Calculated properties

DD-PBE0 on HSE06 geometries predicts that a vacant oxygen site (VO) in monoclinic zirconia (charge +1, spin 1/2, on the O site with 3 Zr at a mean 2.09 Å, about C1 symmetry, nucleus: Zr with 6 O at 2.04 to 2.26 Å, 3.47 Å from the atom with the most spin) (remark: hardly checked against measurements for such a metal; the orbital term is left out, and may be large; the isotropic part lacks core polarization) has an axial ⁹¹Zr hyperfine coupling b (A∥ = a + 2b) of -10.4 MHz.